Computed values

At the r2SCAN+SOC level, the (11-20) surface of Zn5S2SeTe2 (R3m) (6.0 Å film) (remark: doubtful: it includes the strain energy of another functional's geometry) shows an E_surf of 0.3 J/m².
According to r2SCAN, orthorhombic Sc4AsBi3 (Cmmm) has a density of states N(E) averaged over approximately EF ± 0.4 eV of 0.196 states/eV per atom.
At the PBEsol level, tetragonal GaPtNb6 (I4/mmm) shows a density of states N(E) averaged over approximately EF ± 0.2 eV of 0.897 states/eV per atom, a shear modulus (VRH average) of 45.54 GPa, a Hill-averaged Young's modulus of 126.7 GPa, an elastic tensor component C11 of 262.3 GPa, an elastic tensor component C12 of 172.2 GPa and an elastic tensor component C13 of 150.8 GPa.
At the LDA level, a substitutional platinum impurity at the aluminum site in chalcopyrite AlAgS2 (sublattice concentration 1/10) (remark: doubtful: it includes the strain energy of another functional's geometry) shows a substitutional energy of 4.4 eV.
According to LDA, a substitutional selenium impurity at the aluminum site in cubic NbAlSr2O6 (Fm-3m) (sublattice concentration 1/4) (remark: doubtful: it includes the strain energy of another functional's geometry) has a substitutional energy of 10.9 eV.
According to HSE06, Rh substituting for Mo in γ-MoC (P-6m2) (1 in 18) has a substitutional energy of 1.9 eV.
According to HISS, orthorhombic Zn2Lu (110) (Imma) (5.5 Å thick film) has a theoretical electronic band gap of 0.0 eV.
At the PET-OMAD-S (machine-learned potential) level, neutral interstitial copper in hexagonal AlCu2Hf (P6_3/mmc) (32-atom supercell, elemental reference states) shows a formation enthalpy of 0.4 eV.